Compound & Case & Method & Remark & Shortest interfacial Si–Pt bond, adsorbate Si to surface Pt [Å] & d(Si–H) in the adsorbate [Å] \\
\hline
SiH$_3$ adsorbate on the Si-terminated (011) surface of PtSi (axis setting b < a < c) precovered with 5.7 F atoms per nm² & 1.58 nm² cell & rev-vdW-DF2 & the surface itself rearranges; an adsorbed state may be short-lived; the layer has a lower arrangement that the search missed & 2.48 & 1.49 \\